DFT results

Q: What does LAK on r2SCAN geometries give for an In atom (with a share of the trapped electrons; neighbours O at 2.04, 2.08, 2.18 and 2.24 Å; H at 2.27 Å; nearest metal In at 2.97 Å; 2.27 Å from the defect) at an O vacancy holding one H (charge -1; as H on metal; the missing O was bonded to 1 In, 2 Ga and 1 Zn; nearest metals Ga at 1.8 Å, Ga at 2.2 Å, In at 2.5 Å, Ga at 3.0 Å and Zn at 3.2 Å) in amorphous indium gallium zinc oxide with an atomic ratio of In:Ga:Zn = 3:2:1 (remark: such values missed their lab check, which had only other elements; a learned potential made the glass; it may ionize in a larger cell; metals trap two of the electrons, and in HSE06 such forms are almost never as stable as charge +1; includes a lasting rearrangement of the glass; the sign means little, as η is near 1)?
A: The ¹¹⁵In nuclear quadrupole coupling constant (C_Q) is -330 MHz and the quadrupolar asymmetry parameter ηQ is 0.92.